Simulation summary

P on Si's site next to Ti on Si's site in beta-Si3N4 (P63/m) (charge -2, spin 1/2, about C1 symmetry) was studied in HSE, where its net spin on all the N atoms equals 0.09 electrons, its net spin on all the P atoms equals 0.01 electrons, its net spin on all the Si atoms equals 0.05 electrons and its net spin on all the Ti atoms equals 0.84 electrons.